DFT results

According to BLYP, CaGe (space group Cmcm) has a density of states within about 0.2 eV of the Fermi level of 0.389 states/eV per atom.